compound	case	method	remark	vacuum-aligned HOMO level of the starting slab [eV]	E_LUMO − E_vac of the slab before reaction [eV]	E_HOMO of the reacted slab (E_vac = 0, any gas product removed) [eV]
Si(111) with a monolayer of H (one on each outermost Si atom)	etch step (*Si)3Si• + HCl(g) → (*Si)3SiCl + H(g) (the dangling bond taking Cl from HCl), 1.15 nm² supercell	r²SCAN+rVV10	its k-points omit Γ, so the gap may be too wide	-5.06	-3.95	-5.26